First-principles data

1. wurtzite mercury(II) selenide (11-20) surface, 6.6 Å thick film: r2SCAN surface energy σ 0.17 J/m2
2. ZnPO3 [#146]: PBE+D3(BJ) atomic volume 14.5 Å³ per atom
3. zinc-blende boron monoarsenide: PBEsol enthalpy of formation -0.03 eV atom⁻¹
4. Be2PI [#160], 2D slab, 2 monolayers: HSE06 (remark: doubtful) electron affinity (EA) 4.40 eV
5. plumbous chloride (1 1 0) surface [#225], 4.9 Å thick film: RPBE electron affinity (EA) 2.98 eV
6. HfSiC2 (11-20) surface [#160], 8.3 Å thick film: r2SCAN computed direct band gap 1.087 eV
7. GeSiO4 (1 1 0) surface [#20], 5.1 Å thick film: LDA valence band maximum below the vacuum level 8.82 eV
8. FeB-type TiSi [Pnma], (100) surface, 9.8 Å film: SevenNet-0 (machine-learned potential) surface energy σ 2.02 J/m2